Calculated properties

amorphous Si3N4 surface with 4.3 NH2 nm⁻² and 4.3 NH nm⁻², reaction N-[C6H12BO2]* + MoO2Cl2 → N-MoOCl2(O[C6H12BO2])* at a full inhibitor layer of pinacolborane (bound by HBpin + H* → BC6H12O2* + H2; 1.7 per nm²), less one molecule per cell,, lateral cell area: 1.16 nm² / HSE06-D3(BJ)//r2SCAN+rVV10 (remark: not checked against measurements; its edge-sharing tetrahedra may be unusually reactive; one patch of a glass that a learned potential made; the slab has a lower form) / transition-state energy (relative to the separated reactants): 0.76 eV / activation barrier (from the adsorbed state): 2.46 eV / reaction energy (from the separated reactants to the adsorbed products): -1.27 eV
bare W(110), reaction [C4H10O3P]H* + HfCp(NMe2)3 → [C4H10O3P]Hf(C5H5)(NMe2)2* + HNMe2 (HfCp(NMe2)3 = (cyclopentadienyl)tris(dimethylamido)hafnium) at a full inhibitor layer of butylphosphonic acid (bound by BuPO3H2 → PC4H10O3* + ½ H2; 5.4 per nm²), less one molecule per cell,, 1.48 nm² cell / r2SCAN+rVV10 (remark: not checked against measurements; a higher saddle may lie on the way; an unconfirmed saddle; the reference layer relaxed to a lower form) / transition-state energy (relative to the separated reactants): 0.81 eV / activation barrier (from the adsorbed state): 1.44 eV